DFT results

We ran r²SCAN+rVV10 on the interface between Cu3Au (111) and corundum-structured Al2O3 (11−20) (remark: this method failed a lab check: a work of adhesion's change between two substrates) and found that its work of separation is 1.27 J/m², its work of adhesion (at most twice the metal's surface energy) is 1.27 J/m² and its contact angle is 103 degrees. We ran r²SCAN+rVV10 on the interface between Cu (001) and MoO2 (−101) and found that its work of separation is 1.39 J/m², its work of adhesion (at most twice the metal's surface energy) is 1.39 J/m², its contact angle is 108 degrees and its spacing is 1.49 Å. When PdZn on diamond(111) is calculated with DFT (r2SCAN), the interface energy is 4.61 J/m². When TlSbTe2 (01-12) [R-3m]/VS4 (11-1) [C2/c] is calculated with r²SCAN+rVV10, the work of separation is 0.31 J/m², the shortest distance across is 3.10 Å and the interface dipole is 0.01 eV. When V2Se9 (110) [C2/c] with a ZnS (110) [F-43m] overlayer is calculated with r²SCAN+rVV10 with HSE06 band edges, the valence offset (film less substrate) is -0.63 eV and the conduction offset (film less substrate) is 1.24 eV. When NbZn3 on diamond(001) is calculated with r²SCAN with HSE06 band edges (remark: this method failed its lab check), the electron barrier is 3.74 eV and the hole barrier is 1.55 eV. When P4/nmm CuMnAs(001) on P-1 Nb2Se9(001) is calculated with r²SCAN+rVV10, the shortest distance across is 2.39 Å and the interface dipole is -0.32 eV. When the ScSn2/SiGe (110) contact is calculated with DFT (r2SCAN), the interface energy is 0.45 J/m². We ran r²SCAN+rVV10 on the interface between Ni (001) and WSi-terminated W5Si3 (110) and found that its spacing is 1.56 Å. We ran r²SCAN+rVV10 on Fe4N (100) [Pm-3m]/BaI2 (100) [Pnma] (remark: this method failed a lab check: work of separation) and found that its work of separation is 0.96 J/m². When the AlxGa1−xN (x = 0.625)/AlxGa1−xN (x = 0.0625) heterojunction grown on AlN(0001) is calculated with HSE06+SOC (remark: this method failed a lab check: barrier for holes), the hole barrier from the first layer into the second is -0.544 eV. When the CaSi/Si (111) contact is calculated with DFT (r2SCAN), the interface energy is 0.70 J/m². When P4/mmm Ba2Nb5O9(001) on R3m BaTiO3(11-20) is calculated with r²SCAN+rVV10, the shortest distance across is 2.03 Å and the interface dipole is -0.67 eV. When In incorporated on Ge or Si sites at the boundary between the Si0.75Ge0.25 layer and the underlying Si(001) (at a coverage of 1.69 × 10¹⁴ atoms cm⁻²) is calculated with hybrid DFT (HSE06) (remark: the alloy is an ordered stand-in), the segregation energy (from the interior of Si) is -0.19 eV, the segregation energy (from the interior of Si0.75Ge0.25) is 0.04 eV and the partition energy (inside Si0.75Ge0.25 less inside Si) is -0.24 eV. When F-43m BeS(110) on P-3m1 SnSe2(0001) is calculated with r²SCAN+rVV10, the work of separation is 0.24 J/m², the shortest distance across is 3.57 Å and the interface dipole is 0.02 eV. We ran r²SCAN+rVV10 with HSE06 band edges on a WSTe/HfSeS van der Waals heterostructure (remark: unreliable, as it has next to no gap) and found that its electron barrier from the lower sheet into the upper is 1.514 eV.